Calculated properties

PBEsol gives ZrPdCuIn (space group F-43m, cubic) a DOS within ~0.4 eV of EF of 0.423 states/eV per atom.

r2SCAN gives PbCl2F (space group I4/mmm) a reciprocal of the direction-averaged inverse hole effective mass of 0.550 m_e.

PBEsol predicts that a rutile ruthenium dioxide(100) slab (thickness t = 11.2 Å) has a mean distance to the closest neighbouring atom of 1.917 angstrom, a vertical distance between the film's topmost and bottommost nuclei of 10.88 angstrom and a shortest interatomic distance of 1.888 angstrom.

PBEsol gives a mercury selenide(110) slab (space group Pmn21, orthorhombic) (thickness t = 7.8 Å) a mean distance to the closest neighbouring atom of 2.566 angstrom, a vertical distance between the film's topmost and bottommost nuclei of 7.684 angstrom and a shortest interatomic distance of 2.476 angstrom.

PBEsol gives a neutral ruthenium vacancy defect (VRu) (site 2 of 3) in TiRu3P2 (space group Pmc21, orthorhombic) (supercell of 24 atoms) a DOS within ~0.4 eV of EF of 0.617 states/eV per atom.

HSE06 predicts that Cu4Cd2HfSnS8 (space group Amm2, orthorhombic) has a formation energy of -0.7 eV/atom.

HSE06 predicts that Fr5Br2I3 (space group C2/m) has a mean nearest-neighbour (NN) distance of bromine for a coordination number of 6 of 3.803 angstrom.

rVV10 predicts that a 2D sheet of GaBNP (space group C2/m, monoclinic) (5L) has a cleaving energy of 0.5 J/m^2.

Stillinger-Weber (force field) predicts that Cd4HgS2Te3 (space group Cm, monoclinic) has a Debye temperature from elastic constants of 207.9 K.

PBEsol gives a neutral Al vacancy (11-fold site) in TiPtAl5 (space group P4/mmm) (28-atom cell) a DOS within ~0.4 eV of EF of 0.466 states/eV per atom.

r2SCAN gives the (110) surface of CaPtAs (space group Pmc21) (7.8 Å film) a surface energy per unit area of 1.2 J/m^2.

PBEsol+SOC gives a neutral chlorine vacancy defect (VCl) (site 3 of 3) in tantalum tetrachloride (space group C2/m, monoclinic) (supercell of 40 atoms) a net spin magnetisation per cell of 0.979 μB, a largest atomic spin magnetic moment of 0.308 μB and a maximum magnitude of the site-projected orbital moment of 0.102 μB.